Calculated properties

HfNiCuIn (F-43m) by r²SCAN → density of states at the Fermi level 0.38 per eV per atom
Ba2AgAu4Zn3 (P-4m2) by r²SCAN → density of states at the Fermi level 0.41 per eV per atom
RhPtAs (F-43m) by r²SCAN → density of states at the Fermi level 0.76 per eV per atom
Y3Zn3Si (Imm2) by r²SCAN → density of states at the Fermi level 0.70 per eV per atom
MnZr4Se8 (C2/m) by r²SCAN → density of states at the Fermi level 0.33 per eV per atom
Ca2NiP2 (C2/m) by r²SCAN → density of states at the Fermi level 0.37 per eV per atom
Mn2PdAu9 (P4/mmm) by r²SCAN → density of states at the Fermi level 0.33 per eV per atom
Sr3Cu4Si4 (Immm) by r²SCAN → density of states at the Fermi level 0.43 per eV per atom